the gas-phase reaction WF5Cl → WF5 + Cl by ωB97M(2)//PBE0-D3(BJ) → bond dissociation enthalpy at 298 K 321.2 kJ/mol
the gas-phase reaction NbPhF4 → NbF4 + Ph by PBE0-D3(BJ) (remark: not checked against measurements) → bond dissociation enthalpy at 298 K 267.5 kJ/mol, reaction entropy change at 298 K, 1 bar 189 J/(mol K)
the gas-phase reaction Co(iPr-fmd)2 → Co(iPr-fmd) + iPr-fmd, iPr-fmd: N,N'-diisopropylformamidinato by PBE0-D3(BJ) (remark: not checked against measurements) → bond dissociation enthalpy at 298 K 400.1 kJ/mol, reaction entropy change at 298 K, 1 bar 204 J/(mol K)
gas-phase reaction GaMe2(CH2tBu) → GaMe2 + CH2tBu by ωB97M-V//PBE0-D3(BJ) (remark: not checked against measurements) → bond dissociation enthalpy at 298 K 305.5 kJ/mol, Gibbs free energy of reaction at 298 K and 1 bar 250 kJ/mol, Gibbs free energy of reaction at 500 K and 1 bar 211 kJ/mol, Gibbs free energy of reaction at 700 K and 1 bar 171 kJ/mol